Calculated properties

Task: estimate the DFT (r2SCAN) result for a (10-11) slab of Chevrel phase LiMo6Se8 in R-3.
Answer: work function 5.22 eV

Task: estimate the DFT (r2SCAN) result for a (210) slab of tetragonal Zr3Rh in I-42m.
Answer: work function 3.71 eV

Task: estimate the DFT-PBEsol result for the (116) surface of LaNb2Ge2 in I4/mmm.
Answer: work function 3.73 eV

Task: estimate the DFT (r2SCAN) result for a (10-12) slab of hexagonal ordered Sc1.5In0.5N in P6_3/mmc.
Answer: work function 3.16 eV

Q: What does DFT (r2SCAN) give for a (201) slab of orthorhombic Pt2Ge3 in Pnma?
A: The work function is 4.67 eV.

Task: estimate the DFT (r2SCAN) result for the (0001) surface of Pd20Te7 in R-3.
Answer: work function 4.66 eV

Q: What does DFT (r2SCAN) give for a (10-14) slab of rhombohedral Hf2AuAl3 in R-3m?
A: The work function is 4.32 eV.

Task: estimate the DFT-PBEsol result for the (150) surface of SrNiIn4 in Cmcm (no spin).
Answer: work function 3.70 eV

Q: What does DFT (r2SCAN) give for the (101) surface of VNi in P4/mmm (no spin)?
A: The work function is 4.91 eV.

Q: What does DFT (r2SCAN) give for a (11-22) slab of hexagonal SrAlGe in P-6m2?
A: The work function is 3.51 eV.

Q: What does DFT (r2SCAN) give for the (114) surface of Ba2Mg3Si4 in C2/m?
A: The work function is 3.47 eV.

Q: What does DFT (r2SCAN) give for a (0001) slab of hexagonal TmTaB4 in P6/mmm?
A: The work function is 3.46 eV.